Calculated properties

Within r²SCAN+rVV10, a W (110) [Im-3m]/Pb2ZrTiO6 (110) [I4mm] [perovskite (100)] junction is found to have a minimum interfacial distance of 2.00 angstrom and a potential step due to the interface dipole of 1.64 eV.
a HfN (100) [Fm-3m]/La2O3 (110) [Ia-3] junction was studied in r²SCAN+rVV10, where its minimum interfacial distance equals 1.99 angstrom and its potential step due to the interface dipole equals 1.55 eV.
a Bi (0001) [R-3m]/PbSe (111) [Fm-3m] junction was studied in r²SCAN+rVV10, where its minimum interfacial distance equals 3.52 angstrom and its potential step due to the interface dipole equals -0.03 eV.
a Ta2AlC (0001) [P6_3/mmc]/AgSbF6 (110) [Ia-3] junction was studied in r²SCAN+rVV10, where its minimum interfacial distance equals 1.91 angstrom and its potential step due to the interface dipole equals -0.98 eV.